{"formula": "NbWMo₂S₈", "sg": "#25", "xc": "rev-vdW-DF2", "mixing energy relative to WMoS₄ and NbMoS₄ in the Pmma structure [meV atom⁻¹]": 2.831}